Computed values

## NbCrAlC(11-20) surface (P-6m2, No. 187), 4.5 Å thick layer
PET-OMat-S (machine-learned potential) results
surface energy: 2.36 J/m2

## B1 LiCl(001) surface, 7.7 Å thick layer
PBE results
surface energy: 0.12 J/m2

## InAlNSb(11-20) surface (P3m1, No. 156), 3.9 Å thick layer
MACE-MPA-0 (machine-learned potential) results
surface energy: 0.26 J/m2

## In2WO6(001) surface (P42/mnm, No. 136), 14.5 Å thick layer
PET-OMat-S (machine-learned potential) results
surface energy: 1.16 J/m2

## Ag2CuAl2(001) surface (Immm, No. 71), 13.6 Å thick layer
PBE results
surface energy: 1.20 J/m2

## Nb2CN(10-10) surface (R-3m, No. 166), 4.5 Å thick layer
PBE results
remark: doubtful: it includes the strain energy of another functional's geometry
surface energy: 2.69 J/m2

## wolframite InTaO4 (P2/c), (010) surface, 17.4 Å film
PW91 results
surface energy: 0.76 J/m2

## AgPb(110) surface (Pm-3m, No. 221), 12.9 Å thick layer
PBE results
surface energy: 0.39 J/m2

## ordered W0.5Mo0.5(010) surface (Cmmm, No. 65), 4.4 Å thick layer
PBEsol results
surface energy: 3.22 J/m2

## TiCrO4(100) surface (Cmmm, No. 65), 12.7 Å thick layer
PET-OMat-S (machine-learned potential) results
surface energy: 0.55 J/m2

## ordered InP0.8As0.2(11-20) surface (R3m, No. 160), 8.5 Å thick layer
PET-OMat-S (machine-learned potential) results
surface energy: 0.53 J/m2

## ordered Cd0.8Zn0.2Te(100) surface (Imm2, No. 44), 6.9 Å thick layer
LDA results
remark: doubtful: it includes the strain energy of another functional's geometry
surface energy: 0.42 J/m2

## YVAl6(100) surface (I4mm, No. 107), 6.0 Å thick layer
PBEsol results
surface energy: 1.52 J/m2

## Ni3Cu(100) surface (I4/mmm, No. 139), 7.1 Å thick layer
SevenNet-l3i5 (machine-learned potential) results
surface energy: 1.94 J/m2

## HfTiSi2 (P21/m), (010) surface, 5.5 Å film
AM05 results
remark: doubtful: it includes the strain energy of another functional's geometry
surface energy: 2.09 J/m2

## orthorhombic BiF3(010) surface, 7.2 Å thick layer
PBEsol results
surface energy: 0.34 J/m2

## YSc2In3N6 (C2/m), (100) surface, 14.7 Å film
PBEsol results
surface energy: 2.20 J/m2

## GaAl4P3As2 (R3m), (11-20) surface, 7.9 Å film
PET-OMAD-S (machine-learned potential) results
surface energy: 0.87 J/m2

## rutile-type ZrO2(001) surface, 4.9 Å thick layer
rigid-ion Morse (force field) results
surface energy: 3.09 J/m2
measured: ZrO2 (amorphous): mean surface energy = 0.7 J/m² (surface enthalpy, derived from calorimetric data)

## ordered Zr0.5Ti0.5O2(010) surface (Pc, No. 7), 10.0 Å thick layer
PBE results
surface energy: 1.22 J/m2

## ilmenite-type MgSnO3(11-20) surface (R-3, No. 148), 10.5 Å thick layer
rigid-ion Morse (force field) results
surface energy: 1.93 J/m2

## anti-rutile Ti2N(001) surface, 7.5 Å thick layer
revPBE results
surface energy: 2.65 J/m2

## wurtzite MgTe (P63mc), (11-20) surface, 9.1 Å film
PET-MAD-S 1.6 (machine-learned potential) results
surface energy: 0.34 J/m2

## FeSi-type RuSi(001) surface (P213, No. 198), 9.4 Å thick layer
PET-MAD-S 1.6+D3(BJ) (machine-learned potential) results
surface energy: 2.77 J/m2

## L12 Fe3Ga(111) surface (Pm-3m, No. 221), 8.3 Å thick layer
PBEsol results
surface energy: 2.20 J/m2

## Ta3CN2 (Imm2), (010) surface, 13.5 Å film
PBEsol results
surface energy: 3.79 J/m2

## γ-TeO2 (P212121), (010) surface, 5.1 Å film
PBE results
surface energy: 0.29 J/m2

## MgAl2N2(11-20) surface (R-3m, No. 166), 6.1 Å thick layer
PET-OMat-S (machine-learned potential) results
surface energy: 1.73 J/m2

## ilmenite-type NaNbO3(10-11) surface, 13.3 Å thick layer
PBEsol results
surface energy: 0.69 J/m2

## Au3CuSn4(100) surface (C2/m, No. 12), 10.8 Å thick layer
PBEsol results
surface energy: 1.02 J/m2

## hexagonal Laves phase TaCr2(10-10) surface, 8.4 Å thick layer
r2SCAN results
remark: doubtful: it includes the strain energy of another functional's geometry
surface energy: 3.49 J/m2

## GaAl2NAs2(100) surface (Imm2, No. 44), 7.6 Å thick layer
LDA results
remark: doubtful: it includes the strain energy of another functional's geometry
surface energy: 0.77 J/m2